Task: estimate the r2SCAN+rVV10 result for Mo(CO)6 adsorbed on a full inhibitor layer of 2,2,6,6-tetramethyl-3,5-heptanedione (enol) (bound by Hthd + OH* → C11H19O2* + H2O; 1.4 per nm²), less one molecule per cell, on amorphous SiO2 with 4.1 OH per nm² (1.45 nm² cell) (remark: not checked against measurements; one patch of a glass that a learned potential made; the slab has a lower form).
Answer: molecular ΔE_ads (negative for binding) -0.84 eV

Q: What does rev-vdW-DF2//r2SCAN+rVV10 give for tetrakis(ethylmethylamido)hafnium adsorbed on bare W(110) (1.13 nm² cell) (remark: this method missed its lab check on desorption; crowded by its periodic images)?
A: The molecular ΔE_ads (negative for binding) is -3.23 eV.

Q: What does rev-vdW-DF2//r2SCAN+rVV10 give for HfCl4 adsorbed on a full inhibitor layer of benzotriazole (bound by benzotriazole → C6H5N3*; 1.9 per nm²), less one molecule per cell, on clean Ru(0001) (lateral cell area: 1.57 nm²) (remark: not checked against measurements)?
A: The molecular ΔE_ads (negative for binding) is -2.63 eV.

Task: estimate the optB88-vdW//r2SCAN+rVV10 result for MoOCl4 adsorbed on a full inhibitor layer of acetylacetone (enol) (bound by Hacac + OH* → C5H7O2* + H2O; 3.6 per nm²), less one molecule per cell, on amorphous Al2O3 with 7.2 OH/nm² (lateral cell area: 1.11 nm²) (remark: not checked against measurements; a better pose may have been missed; one patch of a glass that a learned potential made; the slab has a lower form).
Answer: molecular ΔE_ads (negative for binding) -0.93 eV